* tetragonal YSc2MgO (space group P4/mmm): r²SCAN average volume per atom 19.5 Å³/atom
* Y2UAs3 (space group I4/mmm): r²SCAN formation energy -1.61 eV per atom
* monoclinic CrP4 (chromium tetraphosphide) (space group Cc): r²SCAN bare plasma frequency ω_pl 1.82 eV, rms band velocity at the Fermi level 2.72 ×10⁵ m/s, resistivity–mean free path product (ρλ) 47.4 ×10⁻¹⁶ Ω m², minimum plasma energy ħω_p 0.74 eV, largest intraband plasma frequency 2.40 eV, resistivity × MFP along the best axis 29.2 ×10⁻¹⁶ Ω m²
* CrFe2Ni (space group Cmm2): r²SCAN density of electronic states at ε_F 0.74 per eV per atom